Computed values

| crystal | symmetry | method | calculated band gap [eV] |
|---|---|---|---|
| Hf3TaCN3 | P3m1 | v2-sregTM | 0.00 |